1. monoclinic ordered GaAs<sub>0.2</sub>Sb<sub>0.8</sub> (010) surface in Cm, 4.3 Å thin film: DFT (PBEsol) EA 3.90 eV
2. monoclinic CrWMoO<sub>9</sub> in P2/m: DFT (PBE) electronic DOS in a window of about ±0.4 eV centered on the Fermi energy 0.243 states/eV per atom